Crystal & Space group & System & Theory & Remark & Result \\
\hline
rutile SnO2 & P42/mnm & Al on Sn's site, charge 0, spin 1/2, about C2v symmetry, nucleus: Sn with 6 O at 2.03 to 2.21 Å, 2.21 Å from the atom with the most spin, mean of 2 alike & PBEsol on HSE06 geometries & - & Voronoi spin population of the atom -0.005 electrons \\
the aqueous conversion of [Mg(OH)2(H2O)4] (distorted octahedral, singlet) to [Mg(OH)2(H2O)3] (trigonal bipyramidal, singlet) & - & balanced by liquid water & PBE0-D3(BJ)/SMD//B3LYP-D4 with no outer waters & not checked against measurements & standard free energy change ΔG° at 25 °C -13.5 kJ mol⁻¹ \\
wz-AlN with Y on 16.7% of all cation sites, added plane by plane to adjacent (0001) layers & - & stress-free conditions, Al$_{40}$Y$_8$N$_{48}$ computational cell, concerted polarization reversal of the whole cell via the layered hexagonal geometry & DFT-LDA & - & half of the polarisation reversal 2P_s along the c-axis 125.7 μC/cm² \\
amorphous ternary oxide containing gallium and zinc in a mole ratio of 1 to 2 & - & Zn atom (with a share of the trapped electrons; neighbours O at 2.00, 2.01 and 2.04 Å; nearest metal Ga at 2.36 Å; 4.55 Å from the defect) at interstitial H (charge -1; as a hydroxyl; nearest metals Ga at 2.3 Å, Ga at 2.5 Å, Ga at 2.6 Å, Zn at 3.1 Å and Zn at 3.1 Å) & LAK on r²SCAN geometries & such values missed their lab check; a learned potential made the glass; metals trap two of the electrons, and in HSE06 such forms are almost never as stable as charge +1 & nuclear quadrupole coupling constant C_Q of ⁶⁷Zn -24.7 MHz; electric-field-gradient (EFG) asymmetry η 0.51 \\